Computed values

## m-ZrO$_{2}$, zirconium-site lead, in its lowest form at each charge
HSE06 results
remark: not checked against measurements
trace of the relaxation volume tensor for q = -2, E$_{F}$ at the VBM: 15.6 Å3
charge-state -2 relaxation volume, Fermi level pinned to the conduction band edge: 16.7 Å3
change in formation energy per unit tensile biaxial strain in the (001) plane for charge state -2 with the Fermi level at the valence band maximum: -348 meV/%
dE^f/dε under [100] uniaxial tension, charge state -2, E$_{F}$ = E$_{V}$: -155 meV/%

## monoclinic Ga$_{2}$O$_{3}$, gallium-site copper, charge 0, spin 1, on the Ga site with 6 O at a mean 2.00 Å, about Cs symmetry, nucleus: O with 3 Ga at 1.87 to 2.07 Å and 1 Cu at 2.05 Å, 2.05 Å from the atom with the most spin, mean of 2 alike
r²SCAN on HSE06 geometries results
nuclear quadrupole coupling constant of ¹⁷O: -2.28 MHz
net unpaired spin inside the atomic Voronoi polyhedron: 0.128 electrons

## alpha-quartz SiO$_{2}$, nitrogen–copper complex ($\mathrm{N_{O}}$–$\mathrm{Cu_{i}}$), charge +1, spin 1/2, about C1 symmetry, nucleus: Si with 3 O at 1.60 to 1.64 Å and 1 N at 1.68 Å, 2.77 Å from the atom with the most spin, mean of 2 alike
r²SCAN on HSE06 geometries results
net unpaired spin inside the atomic Voronoi polyhedron: 0.002 electrons

## clean Ir(111) surface, surface Ir atom (bonded to H and 9 Ir, and to Si of the adsorbate; 0.2 Å above the adsorbate-free surface's top heavy atom; one of 3 alike) beside reacted SiH4 (split into SiH (on Ir) and 3 × H (on Ir)), coverage 0.98 per nm²
r²SCAN on r²SCAN+rVV10 geometries results
remark: other products may be lower
ground-state partial charge on Ir from Bader analysis: -0.41 e
Bader atomic charge q(Ir) in the core-hole final state, hole charge counted: -0.53 e
CLS_max − CLS_min for Ir 4f7/2 over like atoms (initial state): 0.19 eV